When the (0001) rhombohedral In2O3 surface (7.3 Å thick) is calculated with HSE06@PBE, the valence band maximum below the vacuum level is 7.6 eV. When In2O3 (Ia-3) is measured, the ionisation energy is 8.15 eV. We ran r2SCAN+rVV10 on a nanosheet of CdI2-type SnSe2 (3-layer stack) and found that its valence band maximum below the vacuum level is 6.2 eV. When the (100) surface of Li2GeO3 [Cmc21] (4.8 Å film) is calculated with PBE, the valence band maximum below the vacuum level is 6.1 eV. We ran LDA on a (100) film of Ga2O3 (about 12 Å thick, with In for the outermost Ga) and found that its valence band maximum below the vacuum level is 7.2 eV. We ran revPBE+D3(BJ) on a nanosheet of Sb2S3 [No. 12] (2-layer stack) and found that its valence band maximum below the vacuum level is 6.0 eV. We ran r2SCAN+D3(BJ)-ATM on the (010) surface of fergusonite YNbO4 [C2/c] (5.5 Å film) and found that its valence band maximum below the vacuum level is 7.4 eV. When a (0001)-oriented slab of Al2O3 (thickness of about 9 Å, with substitution of the outermost Al by Ga) is calculated with PBE0@PBE, the valence band maximum below the vacuum level is 8.1 eV. When the (11-20) ordered Ga0.5Al0.5P surface [No. 156] (5.8 Å thick) is calculated with PBE, the valence band maximum below the vacuum level is 5.7 eV.